DFT results

## ThPtIn (P-62m, No. 189)
DFT (r2SCAN) results
C11: 178 GPa
C12: 72.1 GPa
C13: 109 GPa
C33: 181 GPa
C44: 56.2 GPa

## Li3AuO3 (P42/mnm)
DFT (r2SCAN) results
m*_DOS (electrons): 2.8 m_0
N_c at 300 K: 1.2e+20 cm⁻³
energy difference between the first and second conduction bands: 0.00 eV
hole effective mass: 2.1 m_0
hole density-of-states effective mass: 3.9 m_0
VB effective density of states at 300 K: 1.9e+20 cm⁻³

## La4MnCl5 (C2/m, No. 12)
r2SCAN+rVV10 results
atomic volume: 26 Å3/atom

## Sc2Mg3Zr2 (Cmmm)
DFT (r2SCAN) results
calculated E_gap: 0.0 eV